Sc₆FeAl₂ in P6̄2m, hexagonal / r2SCAN / volume per atom 21.2 Å³/atom
K₂NaCrBr₆ in P2₁/c, monoclinic / r2SCAN+U+rVV10 / formation energy per atom -1.55 eV atom⁻¹
Zr₃NiBi in P2₁/m, monoclinic / r2SCAN / volume per atom 21.3 Å³/atom
Mg₂Pd₃In₂ in R3̄m, rhombohedral / r2SCAN (remark: metallic, and in good metals electrons carry most of the heat) / B/G ratio 2.38 / longitudinal acoustic velocity 4.42 km s⁻¹ / sound velocity vT (shear mode) 2.29 km s⁻¹ / average speed of sound 2.57 km s⁻¹ / Debye temperature (ΘD) 289 K / glass limit of κ_lat 0.72 W/(m K)
Sc6GeAs5 in C2/m / r2SCAN / occupied As 4s band center relative to the Fermi level -10.37 eV / As 4p orbital occupancy per atom 4.0 / occupied As 4p band center relative to the Fermi level -2.28 eV
Ca₃YAg₄ in P4/mmm, tetragonal / r2SCAN / plasma frequency ωp 5.39 eV / root-mean-square Fermi velocity 6.05 ×10⁵ m/s / ρλ 11.3 ×10⁻¹⁶ Ω m² / plasma frequency along the direction where it is lowest 5.19 eV / ħω_p (max) 5.48 eV / resistivity × MFP along the best axis 10.8 ×10⁻¹⁶ Ω m²
Cs2TlCrI6 in Fm-3m / r2SCAN+U+rVV10 shifted to the HSE06 gap / zero-frequency electronic refractive index 2.36 / ε∞ 5.59 / 589 nm refractive index 2.70 / lowest photon energy with direct absorption coefficient α_dir ≥ 1 μm⁻¹ 1.90 eV / calculated blueshift of the absorption onset from the bandgap 0.02 eV / lowest photon energy with direct absorption coefficient α_dir ≥ 10 μm⁻¹ 1.96 eV
Zr2Zn2InAl in P-6m2 / r2SCAN / Fermi-level DOS projected onto Zr 4d orbitals (per eV per Zr atom) 0.77 / Fermi-level DOS projected onto Zn 3d orbitals (per eV per Zn atom) 0.012 / Fermi-level DOS projected onto In 5s orbitals (per eV per In atom) 0.005 / Fermi-level DOS projected onto In 5p orbitals (per eV per In atom) 0.085 / Fermi-level DOS projected onto Al 3p orbitals (per eV per Al atom) 0.15
TiMnPt₆ in P4/mmm, tetragonal / r2SCAN / volume per atom 15.0 Å³/atom
Y₃AlVS₇ in P6₃, hexagonal / r2SCAN / average Bader charge of Y 2.05 e / average Bader charge of Al 2.36 e / average Bader charge of V 1.28 e / average Bader charge of S -1.40 e
UCI in C2/m / HSE06 / calculated band gap Eg 0.17 eV
YCo₂Ga₂ in I4/mmm, tetragonal / r2SCAN / volume per atom 16.3 Å³/atom
CrRuRh₄ in C2/m, monoclinic / r2SCAN / local magnetic moment on Cr 2.66 μB / local magnetic moment on Ru -0.34 μB
Eu2YTaO6 in P21/c / r2SCAN / first-neighbor distance r(Ta–O) 2.00 angstrom / first-neighbor distance r(Y–O) 2.24 angstrom / first-neighbor distance r(Eu–O) 2.46 angstrom
ZnIrNbO₆ in P4₂nm, tetragonal / r2SCAN / EFG tensor eigenvalue Vzz for Zn -3.55 ×10²¹ V/m² / η of the EFG at Zn 0.74 / absolute value of eQV_zz/h at the zinc nucleus 10.5 MHz / frequency of the uppermost Zn NQR line 2.90 MHz / EFG tensor eigenvalue Vzz for Nb 6.84 ×10²¹ V/m² / η of the EFG at Nb 0.66
NaEuCr₂O₈ in I4̄m2, tetragonal / r2SCAN / distance to the convex hull 0.0 meV/atom / E_coh 4.99 eV atom⁻¹ / ρ 4.13 g/cc
LiCa₂Mn₂Si₅O₁₄(OH) in P1̄, triclinic / r2SCAN+U / effective mass of electrons 0.48 m_0
Nb2V4C3P3 in C2/c / r2SCAN / EFG tensor eigenvalue Vzz for Nb -1.65 ×10²¹ V/m² / η of the EFG at Nb 0.39 / absolute value of eQV_zz/h at the niobium nucleus 12.8 MHz / frequency of the uppermost Nb NQR line 2.10 MHz
Y₂CBr₂ in R3̄m, rhombohedral / r2SCAN+rVV10 shifted to the HSE06 gap / calculated blueshift of the absorption onset from the bandgap 0.08 eV / lowest photon energy with direct absorption coefficient α_dir ≥ 10 μm⁻¹ 1.70 eV / direct contribution to the absorption coefficient at 589 nm 19 per μm / limiting efficiency of a 0.5-micrometre-thick solar cell based on the direct absorption spectrum 27.9 %
Y3Rh5B2 in P4/mbm / r2SCAN / real part of the dielectric function at 633 nm -2.5 / dielectric loss factor ε″ at 633 nm wavelength 17
NiPt₆Cu in C2/m, monoclinic / r2SCAN / EFG tensor eigenvalue Vzz for Ni -7.20 ×10²¹ V/m² / η of the EFG at Ni 0.42 / absolute value of eQV_zz/h at the nickel nucleus 28.2 MHz / frequency of the uppermost Ni NQR line 14.5 MHz / EFG tensor eigenvalue Vzz for Cu 0.71 ×10²¹ V/m² / η of the EFG at Cu 0.49
Zr6MnCu in I4/mmm / r2SCAN / K0 95 GPa
La2Ni4GaSi3 in P-4m2 / r2SCAN / C11 208 GPa / C12 63.0 GPa / C13 106 GPa / C33 168 GPa / C44 72.3 GPa / C66 32.5 GPa
Y₂GaSi₃ in Imm2, orthorhombic / r2SCAN / unscreened Drude plasma energy 4.57 eV / minimum unscreened plasma energy over polarizations 3.96 eV / lowest plasmon energy 15.42 eV / −ε′/ε″ (633 nm) 0.10 / absorptance averaged over the solar spectrum in the opaque limit 40 % / visible light transmission (VLT) through a 10 nm film 24 %
K₂MoF₅ in C2/c, monoclinic / r2SCAN+U / electron density-of-states effective mass 1.2 m_0 / effective density of states in the conduction band at room temperature 3.4e+19 cm^-3 / ΔE to next CB (same spin) 0.13 eV / hole DOS effective mass 23 m_0 / hole effective density of states (Nv) at room temperature 2.8e+21 cm^-3 / spacing between the uppermost valence band and the next one of like spin 0.27 eV
NaCaNpBr₆ in P3̄1c, trigonal / r2SCAN+rVV10 / magnetic moment 0.44 Bohr magnetons per atom
AuIn5S8 in F-43m / r2SCAN / calculated band gap Eg 0.15 eV
NiIrSn₂ in Pnnm, orthorhombic, Ir-193 Mossbauer data / r2SCAN / isomer shift (IS) at the Ir site relative to Ir metal -0.03 mm/s
Ag4InGa in C2/m / r2SCAN / imaginary part of the dielectric constant due to interband transitions at 3 eV 8.7 / imaginary part of the dielectric constant due to interband transitions at 5 eV 3.3
C₄H₁₄CdCl₄N₂ in P2₁/c, monoclinic / r2SCAN + SOC / spin-splitting energy ΔE (VB) 0.00 meV / linear-in-k valence-band spin-splitting parameter 0.00 eV Å / conduction-band spin splitting 0.00 meV / k-linear conduction-band spin-splitting coefficient 0.00 eV Å
La₂Sb₂O₇ in P1, triclinic / r2SCAN / ΔE(VB1–VB2) 0.87 eV
Ba₆Y₃Cu₉O₂₀ in P1̄, triclinic / r2SCAN / Fermi-level DOS projected onto Ba 5d orbitals (per eV per Ba atom) 0.027 / Fermi-level DOS projected onto Y 4d orbitals (per eV per Y atom) 0.004 / Fermi-level DOS projected onto Cu 3d orbitals (per eV per Cu atom) 0.21 / Fermi-level DOS projected onto O 2p orbitals (per eV per O atom) 0.14